Simulation summary

Formula & Theory & Remark & Result & experimental value \\
\hline
I-42d MgGeP2(110) on I-42d CuAlSe2(110), fit 3 & r²SCAN+rVV10 & - & reversible work per unit area to separate the interface into two free surfaces 0.77 J m⁻²; min. cross-interface atomic distance 2.24 angstrom; potential energy step across the interfacial dipole layer -0.21 eV & - \\
ZnPtF$_6$(11-20) (R-3) on top of LiNbO$_3$(11-20) (R3c) & r²SCAN+rVV10 & - & work per unit area to separate the interface into two free surfaces 1.02 J m⁻²; smallest cross-interface atomic separation 1.81 angstrom; dipole potential step across the interface 0.17 eV & - \\
Nb$_3$Au(111) (Pm-3n) on top of V$_2$O$_5$(001) (P2$_1$/m) & r²SCAN+rVV10 & this method failed a lab check: work of separation & work per unit area to separate the interface into two free surfaces 3.94 J m⁻² & - \\
CuAl(001) (C2/m) on top of Ni(111) (Fm-3m) & r²SCAN+rVV10 & - & work per unit area to separate the interface into two free surfaces 3.58 J m⁻²; smallest cross-interface atomic separation 2.39 angstrom; work function of the film minus that of the substrate -0.49 eV & - \\
PtSi(101) (Pnma) on top of Ge$_2$As$_2$Te$_5$(0001) (P-3m1) & r²SCAN+rVV10 & this method failed a lab check: work of separation & work per unit area to separate the interface into two free surfaces 0.98 J m⁻² & - \\
MoSi$_2$(001) (I4/mmm) on top of RbBr(100) (Fm-3m) & r²SCAN+rVV10 & this method failed a lab check: work of separation & work per unit area to separate the interface into two free surfaces 0.30 J m⁻² & - \\
GaSb(111)A (F-43m) on top of Bi$_4$Te$_3$(10-14) (R-3m) & r²SCAN+rVV10 & - & work per unit area to separate the interface into two free surfaces 0.86 J m⁻²; smallest cross-interface atomic separation 2.71 angstrom; dipole potential step across the interface 0.21 eV & - \\
ScPd$_3$(111) (Pm-3m) on top of MgCu$_2$(111) (Fd-3m) & r²SCAN+rVV10 & - & work per unit area to separate the interface into two free surfaces 3.51 J m⁻²; smallest cross-interface atomic separation 2.57 angstrom; work function of the film minus that of the substrate -0.01 eV & - \\
Ag(111) on a diamond-type C(110) substrate & r²SCAN+rVV10 & this method failed its lab check & reversible work per unit area to separate the interface into two free surfaces 1.98 J m⁻²; work of adhesion W$_{ad}$ (at most 2γ_metal) 1.98 J m⁻²; contact angle 53 ° & Ag on C (graphite): work of adhesion = 0.26 J/m² (1253 K, liquid metal, contact angle) \\
Y$_4$C$_5$(010) (Pbam) on top of InTe(111) (Fm-3m) & r²SCAN+rVV10 & - & work per unit area to separate the interface into two free surfaces 1.91 J m⁻²; smallest cross-interface atomic separation 2.21 angstrom; work function of the film minus that of the substrate -1.88 eV & - \\
Ge(110) (Fd-3m) on top of Si$_3$N$_4$(10-10) (P31c) & r²SCAN+rVV10 & - & work per unit area to separate the interface into two free surfaces 2.20 J m⁻²; smallest cross-interface atomic separation 1.86 angstrom; dipole potential step across the interface 0.08 eV & - \\
AgCoO$_2$(0001) (P6$_3$/mmc) on top of Cu$_2$CdSnS$_4$(103) (I-42m) & r²SCAN+rVV10 & - & work per unit area to separate the interface into two free surfaces 1.47 J m⁻²; smallest cross-interface atomic separation 2.44 angstrom; dipole potential step across the interface -0.33 eV & - \\